First-principles data

Ca3ZrTi2O9 (P-3m1) was studied in AM05, where its calculated energy gap equals 2.24 eV.